When the (110) surface of BN in F-43m (3.8 Å film) is calculated with RPBE (remark: doubtful: it includes the strain energy of another functional's geometry), the surface formation energy is 3.1 J m⁻².
We ran r2SCAN+rVV10 on a (11$\bar{2}$0) slab of Al$_4$Cu$_2$Ni in R3m (film 5.5 angstroms in thickness) (remark: doubtful: it includes the strain energy of another functional's geometry) and found that its surface formation energy is 1.5 J m⁻².
When the (11-20) surface of CSi3 in P3m1 (5.1 Å film) is calculated with PET-OMat-S (machine-learned potential), the surface formation energy is 0.9 J m⁻².
When a (100) slab of hafnium titanate in P$\bar{4}$2$_1$m (film 4.8 angstroms in thickness) is calculated with DFT-PBE, the surface formation energy is 0.8 J m⁻².